Calculated properties

Q: What does optB88-vdW on rev-vdW-DF2 geometries give for an ordered monolayer of the carboxylic acid C13H26O2 (R-COOH → RCOO* + ½ H2, R = dodecyl) on (111) face of bare copper (grafting density 4.55 molecules/nm², 1 per simulation cell) (remark: not checked against measurements)?
A: The monolayer formation energy per molecule from the uncoated substrate and the vapor (negative values favorable) is -2.08 eV.